Simulation summary

Ar diffusion in bulk fcc Rh / r2SCAN (remark: this method missed its lab check) / relative energy of substitutional Ar, referenced to the most stable Ar state there: 0.00 eV / energy of the Ar_Rh–V_Rh pair relative to the most stable Ar state there: 0.36 eV